Crystal  Space group  Functional  Remark  Result
SrPd2Si2  I4/mmm  PBEsol  -  mean atomic volume 18.1 A^3/atom
ordered GeTeS0.25Se0.75  Cm, no. 8  rVV10  without LO-TO splitting  ω_max(Γ) 285 cm-1
InBiTe2  R-3m  rev-vdW-DF2  -  mean atomic volume 34.7 A^3/atom
ordered PbSe0.8Te0.2  R-3m, no. 166  GFN1-xTB (tight binding)  without LO-TO splitting  ω_max(Γ) 191 cm-1
CdKLiSe2  P3m1, no. 156  PET-MAD-S 1.6 (machine-learned potential)  -  lowest ω_opt(Γ) (< 0 if imaginary) 64.76 cm-1; orientation-averaged phonon thermal conductivity at 300 K 2.107 W/mK; lattice thermal conductivity κ⊥ (normal to c) at 300 K 2.552 W/mK; κL along the c axis at 300 K 1.217 W/mK; lattice thermal conductivity (κxx + κyy + κzz)/3 at 300 K with one isotope per element 2.135 W/mK
AlB3P2Sb2  Cmm2, no. 35  PBEsol  -  near-Fermi-level density of states (DOS, window half-width ≈ 0.2 eV) 0.051 states/eV per atom
cadmium metastannate (CdSnO3)  P2_1/m, no. 11  r2SCAN+D3(BJ)  -  average electron effective mass 0.23 mₑ
Pb2HgZnTe4  Pmm2  r²SCAN  -  mean atomic volume 39.1 A^3/atom